Computed values

SnGeSeTe (R-3m), R-3m order with 25% unlike pairs; DFT (PBEsol); mean atomic volume: 26.0 Å³ per atom
Zn3V2O8 (R-3m), +1% biaxial strain in the (0001) plane; MACE-MPA-0 (machine-learned potential); mean atomic volume: 11.9 Å³ per atom